Calculated properties

When an O atom (bonded to 3 In and 1 Ga; 3.39 Å from the defect) at interstitial H (charge -1; as H on metal; nearest metals Ga at 1.6 Å, Ga at 1.8 Å, Ga at 2.6 Å, Zn at 2.7 Å and Zn at 3.4 Å) in a-InGaZnO₄ (low density, 5.24 g/cc) is calculated with LAK on r²SCAN geometries (remark: such values missed their lab check; a learned potential made the glass; usually not the lowest form at this charge), the oxygen-17 quadrupolar coupling C_Q is 2.08 MHz.